| crystal | space group | case | theory | remark | result |
|---|---|---|---|---|---|
| Sr₄Nb₃O₁₀ | #139 | double counting: following, kelvin: 600 | r²SCAN+DMFT at 600 K | - | magnetic ions' share of the states at the poorer edge of the gap by DMFT, taken as 0 if there is no gap or a wide band sets it 0.00 % |
| Ti3V2Ge3 | P63/mcm | - | r2SCAN | - | shear modulus 91 GPa; Young's modulus 225 GPa |
| wolframite-type GaTaO₄ | #13 | temperature: 300 | r2SCAN | - | lattice thermal conductivity along c at 300 K by the Boltzmann equation in r2SCAN 11.73 W/(m K) |
| CaHfN₂ | #166 | temperature: 300, mass of: Ca, mass: 7.0 | Boltzmann equation in the hybrid HSE06, with Ca's mass set to 7 | - | share of the lattice thermal conductivity that is tunnelling between modes at 300 K by the Boltzmann equation in HSE06, with one element's mass changed 2.05 %; share of the heat-carrying phonons' scattering that is by four-phonon collisions at 300 K by the Boltzmann equation in HSE06, with one element's mass changed 8.5 %; free path beyond which half of the heat is carried at 300 K by the Boltzmann equation in HSE06, with one element's mass changed 36.6 nm; lattice thermal conductivity along a at 300 K by the Boltzmann equation in HSE06, with one element's mass changed 17.36 W/(m K); lattice thermal conductivity along b at 300 K by the Boltzmann equation in HSE06, with one element's mass changed 17.36 W/(m K); lattice thermal conductivity along c at 300 K by the Boltzmann equation in HSE06, with one element's mass changed 11.30 W/(m K) |
| Cd₂ZrO₄ | #95 | - | HSE06 | - | magnetic moment 0.00 μB per atom |
| melilite-type Sm₂Be₂GeO₇ | - | - | r²SCAN+rVV10 | 4f moments left out | magnetic moment 0.00 μB per atom |
| RhCu2Al7 | P4/mnc | (112) surface | r2SCAN | - | surface energy 1.32 J/m² |
| rock-salt LiCl | #225 | (100) face | r2SCAN | - | ionization energy 7.43 eV |
| Y₂MgNi₂ | #127 | - | r2SCAN | - | formation energy -0.32 eV per atom |
| Ca₃Ni₂Ge₃O₁₂ | #15 | - | r²SCAN+U | - | formation energy -2.20 eV per atom |
| cubic spinel ZnIn₂O₄ | - | - | r²SCAN0 | - | electronic permittivity 3.69; lowest optical vibration at Γ 84 cm⁻¹; highest vibration at Γ, with the longitudinal shift 631 cm⁻¹ |
| Sc₄Al₄O₁₁ | #1 | - | DD-r²SCANH | - | theoretical band gap 3.16 eV |
| pyrochlore Y₂Ge₂O₇ | - | - | an optimally tuned hybrid (PBE-based) | - | tuned share of exact exchange at short range 26.3 %; spread of the Wannier function that it's tuned on 1.01 Å² |
| MgFe₂Mo₂O₈Cl₂ | #12 | - | r²SCAN+U | - | largest atomic moment 3.40 μB; magnetisation 0.00 T; lead of parallel spins over the best other order -18 meV per magnetic atom |
| Ba₂Mn₂O₅ | #40 | double counting: following, bands: pbesol, kelvin: 600, wavelength: 633 | PBEsol+DMFT at 600 K with no U on the anions | - | gap of the paramagnet in DMFT's optics 1.0 eV; reflectance at 633 nm by DMFT 19 %; absorption coefficient at 633 nm by DMFT 9.3 per μm; photon energy at which an insulator's absorption reaches 5 per μm by DMFT 1.4 eV; solar absorptance of a 200 nm film by DMFT 64.3 % |
| half-Heusler HfPdSn | - | - | HSE06 | - | theoretical band gap 0.57 eV |
| CuMg2V2O8 | P21/c | - | r²SCAN+U with the gap of HSE06, with independent particles | - | film's extinction coefficient k at 365 nm 0.00; film's refractive index n at 365 nm 2.16 |
| CsMo₆Se₇ | #148 | (101̄1) face | r2SCAN | - | surface energy 0.21 J/m² |
| CdAlAsSe | #29 | - | r2SCAN | - | magnetic moment 0.00 μB per atom |
| Fe5Al4Si | P4/mmm | - | r2SCAN | - | volume 12.0 Å³ per atom |
| Cs₃ErTe₃ | #12 | - | r²SCAN+rVV10 | - | volume 51.6 Å³ per atom |
| Mg₂In₂Se₅ | #164 | - | HSE06 | - | theoretical least direct gap 1.45 eV |
| TiGe₄O₁₀ | #2 | (012) face | r2SCAN | - | surface energy 1.11 J/m² |
| Sb₃Te₂S₂ | #12 | - | r²SCAN+rVV10 | - | formation energy -0.10 eV per atom |